Simulation summary

| Compound | Case | Theory | Remark | Bader atomic charge q(Hf) in the electronic ground state [e] | Atoms-in-molecules (AIM) charge on Hf with the core vacancy present and its charge counted [e] |
|---|---|---|---|---|---|
| fluorinated m-HfO₂(001) with 7.6 bridging F/nm² | surface Hf atom (bonded to 4 O and 2 F, and to O of the adsorbate; 1.0 Å below the adsorbate-free surface's top heavy atom) beside intact adsorbed MeOH, coverage 0.95 per nm² | r2SCAN on r2SCAN+rVV10 geometries | one of several forms of this termination; the surface is metastable, as it has a lower form | 2.67 | 2.85 |